Simulation summary

Within r²SCAN+rVV10, K3Sc3CrTe8 (space group R-3m) is found to have a mean Bader atomic volume of potassium of 22.8 Å³, a mean Bader atomic volume of scandium of 11.7 Å³, a mean Bader atomic volume of chromium of 12.8 Å³ and a mean Bader atomic volume of tellurium of 45.5 Å³.
Within DFT (r2SCAN), RhPd₅In₂ (space group No. 55) is found to have a mean Bader atomic volume of rhodium of 16.4 Å³, a mean Bader atomic volume of palladium of 16.3 Å³ and a mean Bader atomic volume of indium of 14.4 Å³.
Within DFT (r2SCAN), LaNi2GeP (space group I4mm) is found to have a mean Bader atomic volume of lanthanum of 20.2 Å³, a mean Bader atomic volume of nickel of 12.9 Å³, a mean Bader atomic volume of germanium of 17.7 Å³ and a mean Bader atomic volume of phosphorus of 18.1 Å³.
Within DFT (r2SCAN), V₆GeSi (space group No. 200) is found to have a mean Bader atomic volume of vanadium of 11.4 Å³, a mean Bader atomic volume of germanium of 18.2 Å³ and a mean Bader atomic volume of silicon of 17.5 Å³.
Within DFT (r2SCAN), Co₂ZnAl (space group No. 123) is found to have a mean Bader atomic volume of cobalt of 14.7 Å³, a mean Bader atomic volume of zinc of 11.2 Å³ and a mean Bader atomic volume of aluminum of 5.8 Å³.
Within DFT (r2SCAN), AgZn₁₁Ga₁₇ (space group No. 8) is found to have a mean Bader atomic volume of silver of 18.8 Å³, a mean Bader atomic volume of zinc of 15.3 Å³ and a mean Bader atomic volume of gallium of 17.6 Å³.
Within r²SCAN+rVV10, Sr3CaAs2N (space group Immm) is found to have a mean Bader atomic volume of strontium of 20.1 Å³, a mean Bader atomic volume of calcium of 13.7 Å³, a mean Bader atomic volume of arsenic of 46.2 Å³ and a mean Bader atomic volume of nitrogen of 17.9 Å³.
Bi (space group No. 12) was studied in r²SCAN+rVV10, where its mean Bader atomic volume of bismuth equals 33.1 Å³.
Within r²SCAN+rVV10, Sr6GaN (space group C2/m) is found to have a mean Bader atomic volume of strontium of 35.9 Å³, a mean Bader atomic volume of gallium of 71.9 Å³ and a mean Bader atomic volume of nitrogen of 22.7 Å³.
Within DFT (r2SCAN), Sr2PdAgP2 (space group P-6m2) is found to have a mean Bader atomic volume of strontium of 18.6 Å³, a mean Bader atomic volume of palladium of 23.4 Å³, a mean Bader atomic volume of silver of 22.7 Å³ and a mean Bader atomic volume of phosphorus of 26.4 Å³.
BaPtGa₄ (space group No. 63) was studied in DFT (r2SCAN), where its mean Bader atomic volume of barium equals 24.4 Å³, its mean Bader atomic volume of platinum equals 24.1 Å³ and its mean Bader atomic volume of gallium equals 19.7 Å³.
Nd₂B₆O₁₀(OH)₄·H₂O (space group No. 15) was studied in r²SCAN+rVV10, where its mean Bader atomic volume of neodymium equals 16.4 Å³, its mean Bader atomic volume of hydrogen equals 1.5 Å³, its mean Bader atomic volume of boron equals 1.3 Å³ and its mean Bader atomic volume of oxygen equals 14.7 Å³.
MoRu₅ (space group No. 8) was studied in DFT (r2SCAN), where its mean Bader atomic volume of molybdenum equals 12.7 Å³ and its mean Bader atomic volume of ruthenium equals 14.0 Å³.
RbLaIn2Cl6 (space group R3) was studied in r²SCAN+rVV10, where its mean Bader atomic volume of rubidium equals 28.2 Å³, its mean Bader atomic volume of lanthanum equals 21.6 Å³, its mean Bader atomic volume of indium equals 33.8 Å³ and its mean Bader atomic volume of chlorine equals 34.6 Å³.
Within DFT (r2SCAN), Ni (space group No. 194) is found to have a mean Bader atomic volume of nickel of 10.6 Å³.
Within DFT (r2SCAN), SrRu₂B₂ (space group No. 139) is found to have a mean Bader atomic volume of strontium of 19.5 Å³, a mean Bader atomic volume of ruthenium of 19.6 Å³ and a mean Bader atomic volume of boron of 12.6 Å³.